GaAl2P2Sb in I-4m2
functional: DFT (PBEsol)
elastic Debye temperature θ_D: 380.2 K

Sc5SiS4 in I4/m, (110) surface, 11.6 Å film
functional: DFT (PBEsol)
vacuum work function: 2.83 eV

monoclinic Sr₂Au₆AgZn in C2/m, neutral Zn interstitial, 30-atom simulation cell
functional: HISS
electronic DOS in a window of about ±0.4 eV centered on the Fermi energy: 0.279 states/eV per atom

CdHgTe2 in P3121, In substituting for Hg, 1 in 9
functional: r2SCAN meta-GGA
unit cell dimension a: 4.582 angstrom
unit-cell parameter c: 21.19 angstrom
mean distance between the dopant and its 2 nearest neighbours: 2.959 angstrom
relative variation of the volume per atom: -0.944 %

monoclinic Ba₃Mg₃Au₆Zn₂Cd in C2
functional: DFT-LDA
electronic DOS in a window of about ±0.4 eV centered on the Fermi energy: 0.457 states/eV per atom

tetragonal Ti₂TaGe₂ in P4/mbm, (100)-oriented surface, 13.5 Å thick
functional: HSE03+SOC
electronic DOS in a window of about ±0.2 eV centered on the Fermi energy: 0.600 states/eV per atom

orthorhombic Rb₂PtAs₂ in Cmcm, (100)-oriented surface, 13.2 Å thick
functional: PET-OMat-S (machine-learned potential)
surface energy γ: 0.18 J m-2

tetragonal K₂HgGeSe₄ in I4̄2m, (100)-oriented surface, 11.9 Å thick
functional: HSE06 hybrid DFT
ionization potential (IP): 6.02 eV

tetragonal TiAu₂ in I4/mmm, Hf-for-Ti substitution, 1 out of 9
functional: BLYP
remark: doubtful: it includes the strain energy of another functional's geometry
energy of substitution: -0.46 eV

δ-chromium, (111)-oriented surface, 6.8 Å thick
functional: r2SCAN meta-GGA
film thickness t from the outermost nuclear positions: 5.924 angstrom

hexagonal La₃IrSn₃Ge₂ in P6̄2m, (101̄0)-oriented surface, 6.6 Å thick
functional: BLYP
remark: doubtful: it includes the strain energy of another functional's geometry
surface energy γ: 0.37 J m-2

Pd5Au2Cu in I4/mmm, Pt substituting for Pd (next to 4 Au and 8 Pd), 1 in 20
functional: HSE06 hybrid DFT
energy of substitution: 0.10 eV

tetragonal Cu₂MnSiS₄ in I4̄2m, neutral missing Mn atom, pure-element reservoirs, 32-atom supercell
functional: HSE06 hybrid DFT
remark: doubtful: it includes the strain energy of another functional's geometry
formation enthalpy: 3.79 eV

CaSc2In9 in P4/mmm, neutral Sc interstitial, 24-atom cell, from the pure elements
functional: PET-OMat-S (machine-learned potential)
formation enthalpy: 1.70 eV

trigonal SnPtS₄ in P3m1, P-for-S substitution (site 2 of 4), 1 out of 16
functional: rev-vdW-DF2
remark: doubtful: the moment doesn't fit the electron count, so bands are partly filled on this k-mesh
total magnetization of the cell: 0.876 Bohr magnetons
maximum atom-resolved spin moment: 0.146 Bohr magnetons

monoclinic La₂Ir₂Au in P2/m
functional: r2SCAN-L
remark: doubtful: the cell isn't fully relaxed
electronic DOS in a window of about ±0.4 eV centered on the Fermi energy: 0.609 states/eV per atom

tetragonal Pd₈Al₇Ga in I4/mmm, short dopant–dopant distance
functional: HSE06 hybrid DFT
electronic DOS in a window of about ±0.4 eV centered on the Fermi energy: 0.282 states/eV per atom

orthorhombic Sr₃Cu₂Ge₃ in Cmcm, (010)-oriented surface, 11.4 Å thick
functional: HSE06 hybrid DFT
remark: doubtful: it includes the strain energy of another functional's geometry
surface energy γ: 0.79 J m-2

monoclinic HfZrSe₃Te in Pm, neutral Hf interstitial, 24-atom simulation cell
functional: SCAN+rVV10
calculated energy separation between the highest filled and lowest empty states: 0.000 eV

orthorhombic silver thiophosphate in Pmn2₁, Bi-for-S substitution (site 2 of 3), 1 out of 16
functional: DFT-LDA
remark: doubtful: it includes the strain energy of another functional's geometry
energy of substitution: 2.07 eV

rhombohedral CdIn₄P₄Se in R3m, (112̄0)-oriented surface, 6.3 Å thick
functional: HSE12
calculated direct gap E_g,dir: 1.706 eV

trigonal Pt₇Cu₂ in P3̄1m, Au-for-Cu substitution, 1 out of 6
functional: DFT-LDA
remark: doubtful: it includes the strain energy of another functional's geometry
energy of substitution: 0.56 eV

LaRu in P63/mmc
functional: DFT-LDA
remark: doubtful: it includes the strain energy of another functional's geometry
formation energy: -0.08 eV/atom

RhAl3S6 in R-3
functional: DFT (PBEsol)
calculated band gap E_g: 0.98 eV

Hf2V3Rh in R-3m, neutral Hf-on-V antisite, 24-atom cell
functional: HISS
electronic DOS in a window of about ±0.4 eV centered on the Fermi energy: 0.467 states/eV per atom

cubic CuSnBi in F4̄3m, Al-for-Sn substitution, 1 out of 8
functional: mBEEF
remark: doubtful: it includes the strain energy of another functional's geometry
energy of substitution: -0.06 eV

monoclinic Cs₂SiH₂F₄ in C2/m, (010)-oriented surface, 11.8 Å thick
functional: optB88-vdW
EA: 1.08 eV

spinel zinc gallate in Fd3̄m, vanadium-for-Zn substitution, 1 out of 4
functional: r2SCAN meta-GGA
unit cell dimension a: 8.371 angstrom
mean distance between the dopant and its 4 nearest neighbours: 1.987 angstrom
relative variation of the volume per atom: 1.561 %

orthorhombic FrCuO₂ in Cmcm, (100)-oriented surface, 8.2 Å thick
functional: HSE06 hybrid DFT
surface energy γ: 0.18 J m-2

monoclinic SnGeBi₄Se₈ in Cm, two-dimensional crystal, layer count 1
functional: vdW-DF2
remark: doubtful
vacuum work function: 6.18 eV

orthorhombic magnesium sulfate in Pmn2₁, neutral missing O atom (site 3 of 3), 24-atom simulation cell
functional: HISS
calculated largest energy gap near the Fermi level: 7.339 eV
calculated energy separation between the highest filled and lowest empty states: 7.339 eV

NiAs-type SnCu, In-for-Sn substitution, doped with 12.5% indium
functional: DFT-LDA
electronic DOS in a window of about ±0.4 eV centered on the Fermi energy: 0.348 states/eV per atom